First-principles data

- Hf1 O6 Pb2 Zr1 in I4mm: GGA-PBEsol cell volume per atom 14 Å³/atom
- BaCaZr2O6 in I-42m: r²SCAN density 5.412 g cm⁻³, mean nearest-neighbor separation 2.205 angstrom, length of lattice vector a 5.773 angstrom, c lattice constant 8.393 angstrom, mean Ba-site bond distance (CN = 8) 2.827 angstrom
- MnVSi2 in P21, -3.6% uniaxial strain along [010]: GGA-PBEsol cell volume per atom 12 Å³/atom
- C2 Si1 Ti1 in P3m1, +2% biaxial strain parallel to (0001), zero out-of-plane strain: GGA-PBEsol (remark: without LO-TO splitting) highest optical phonon frequency at Γ 772 cm-1
- Cd2 Mg1 Te4 Zn1 in Cm, under biaxial strain of -1% in the (001) plane: GGA-PBE distance from cadmium to the furthest atom in its first coordination sphere 2.849 angstrom, out-of-plane strain normal to (001) 1.058 %
- NaMgAs in P4/nmm, -2.25% biaxial strain in the (001) plane, other dimensions held: r2SCAN+rVV10 strain energy 5.104 meV per atom, mean in-plane stress (negative in compression) -2.140 GPa
- CoPtNi6 in P4/mmm: r²SCAN magnetization M 0.8 μB/atom
- FeRhPtAl in Pmmm: LDA magnetization M 0.9 μB/atom
- Ni in Fm-3m: SevenNet-0 (machine-learned potential) G_H 83.36 GPa, aggregate Young's modulus Y (VRH) 222.6 GPa, elastic constant C11 292.4 GPa, elastic constant C12 191.7 GPa, elastic constant C44 116.9 GPa, Hill-averaged Poisson ratio 0.335 [observed: shear modulus 77 GPa (annealed), Young's modulus 199.5 GPa (fcc), C11 247 GPa (fcc, 300 K), C12 152 GPa (fcc, single crystal), C44 118 GPa (fcc, single crystal, 298 K), Poisson's ratio 0.312 (fcc)]
- ordered ZrBr₂.₅Cl₁.₅ in P1, under biaxial strain of -1.2% in the (010) plane: PBE+D3(BJ) (remark: doubtful) electron effective mass m* 3.02 m_e
- Fe3 Mn2 Ni3 Pt4 in Amm2: MACE-MPA-0 (machine-learned potential) E_form -0.2 eV/atom
- Ni4 Pd1 Pt1 in R3̄m: GGA-PBE (remark: doubtful) magnetization M 0.4 μB/atom